DFT results

| Crystal | Case | Functional | In-O bond length of the newly formed bond in the product [Å] | H-O bond length of the newly formed bond in the product [Å] |
|---|---|---|---|---|
| hydroxylated β-Ga2O3(010), with 5.8 terminal OH and 5.8 bridging OH per nm² | reaction O-InMe(dmp)* + H2O → O-In(OH)(dmp)* + CH4 (co-reactant's ligand exchange; following O-H* + InMe2(dmp) → O-InMe(dmp)* + CH4; the grafted In is bonded to two OH of the surface; dmp = 3-dimethylaminopropyl), 1.37 nm² cell | r2SCAN+rVV10 | 2.12 | 1.06 |